Computed values

wurtzite AlN (P63mc), Hf on Al's site next to Zn on Al's site, charge 0, atom: Zn with 4 N at 2.01 to 2.06 Å, part of the defect by HSE06 ΔSCF on r2SCAN geometries (remark: such values missed their lab check, which had only other elements) -> core-level Zn 2p binding-energy shift (relative to Zn on Al's site at charge -1) 0.63 eV
amorphous Ga-Zn oxide (Ga:Zn = 1:5), Zn atom (neighbours O at 1.96, 1.96, 2.00 and 2.17 Å; nearest metal Zn at 2.77 Å), defect-free, quenched sample 7 by HSE06 ΔSCF on r2SCAN geometries (remark: not checked against measurements; a learned potential made the glass) -> core-level Zn 2p binding-energy shift (relative to its element's mean in the defect-free film) 0.04 eV
amorphous In-Ga-Zn oxide (In:Ga:Zn = 1:1:2), Zn atom (neighbours O at 1.90, 2.01 and 2.07 Å; H at 1.68 Å; nearest metal Zn at 2.63 Å; 1.68 Å from the defect) at interstitial H (charge -1; as H on metal; nearest metals Zn at 1.7 Å, Zn at 1.8 Å, Zn at 2.8 Å, Zn at 3.0 Å and In at 3.0 Å) by LAK ΔSCF on r2SCAN geometries (remark: not checked against measurements; a learned potential made the glass; usually not the lowest form at this charge; without the cell's charged background, about 0.2 eV higher per unit of positive charge) -> core-level Zn 2p binding-energy shift (relative to its element's mean in the defect-free film) -0.56 eV
low-density a-InGaZnO$_4$ (ρ = 4.75 g/cm³), Zn atom (with a share of the trapped electrons; neighbours O at 1.97, 2.06 and 2.10 Å; nearest metal Ga at 2.45 Å; 2.72 Å from the defect) at interstitial H (charge -1; as a hydroxyl; nearest metals Zn at 2.6 Å, Zn at 2.7 Å, In at 3.0 Å, Ga at 3.5 Å and In at 3.8 Å) by HSE06 ΔSCF on r2SCAN geometries (remark: not checked against measurements; a learned potential made the glass; the structure isn't a minimum in HSE06; metals trap two of the electrons, and in HSE06 such forms are almost never as stable as charge +1; includes a lasting rearrangement of the glass; without the cell's charged background, about 0.2 eV higher per unit of positive charge) -> core-level Zn 2p binding-energy shift (relative to its element's mean in the defect-free film) -0.11 eV